Calculated properties

When Al4P2AsSb (space group R3m) (at 8 GPa) is calculated with r²SCAN (remark: without LO-TO splitting), the highest optical phonon frequency at Γ is 480 cm⁻¹. When Hf5ZrO6 (space group P-6, no. 174) is calculated with SevenNet-0 (machine-learned potential) (remark: without LO-TO splitting), the highest optical phonon frequency at Γ is 598 cm⁻¹.